Computed values

Compound & Space group & Case & Method & Remark & Theoretical energy band gap [eV] & experiment \\
\hline
Y2MgSe4 & Fd-3m & - & HSE06 & - & 2.18 & - \\
Cs$_{2}$CeO$_{3}$ & Cmc2$_{1}$ & - & HSE06+D3 & - & 4.09 & - \\
aurivilliusite (Hg$_{2}$OI) & - & - & DD-r²SCANH with spin-orbit coupling & - & 1.80 & - \\
Ag2HgSiTe3S & Cm & - & r²SCAN+rVV10 & - & 0.67 & - \\
CrVMoO7 & P-1 & - & r²SCANh & - & 3.32 & - \\
Pd$_{2}$Se & Pnma & - & r2SCAN & - & 0.00 & Pd2Se (phase not stated): band gap 0 eV (a metal, no gap) \\
Sc$_{4}$TeS$_{2}$ & Pnma & ISPIN = 1 & r2SCAN & - & 0.00 & - \\
zircon-type HoPO$_{4}$ & - & - & HSE06 & 4f levels left out & 8.05 & - \\
CaCuAs & P63/mmc & - & HSE06 & - & 0.51 & - \\
Rb$_{3}$Ta(O$_{2}$)$_{4}$ & I$\bar{4}$2m & - & HSE06 & - & 5.48 & - \\
SrCaCo(PO$_{4}$)$_{2}$ & P$\bar{1}$ & - & r²SCAN+U & - & 3.62 & - \\
scheelite-type SmAsO$_{4}$ & - & - & HSE06 & 4f levels left out & 6.13 & - \\